First-principles data

TiSi3C4 [P-4m2] (+2% biaxial strain in the (001) plane, other dimensions held) was studied in PBE, where its electron effective mass equals 0.39 m_0. hcp hafnium metal was studied in revPBE, where its electronic DOS in a window of about ±0.2 eV centered on the Fermi energy equals 0.778 states/eV per atom, its Fermi velocity averaged over the Fermi surface equals 4.085 10⁵ m/s, its directionally averaged bare plasma frequency equals 4.137 eV, its free-carrier plasma energy in the ab plane equals 4.096 eV, its free-carrier plasma energy in the c direction equals 4.218 eV and its orientation-averaged ρλ product equals 14.02 10⁻¹⁶ Ω m². Within PBEsol, RePt [Pmma] is found to have a ρ of 21.68 g/cm³, a nearest-neighbor distance averaged over all atoms of 2.687 angstrom, a lattice parameter a of 4.430 angstrom, a b lattice parameter of 2.725 angstrom, a lattice parameter c of 4.839 angstrom and an average of the 12 shortest interatomic distances from the Re site of 2.741 angstrom. Within PET-OMat-S (machine-learned potential), rock-salt LaSe [Fm-3m] (+1.5% biaxial strain in the (001) plane, other dimensions held) (remark: without LO-TO splitting) is found to have a highest Γ-point phonon frequency of 175 cm⁻¹.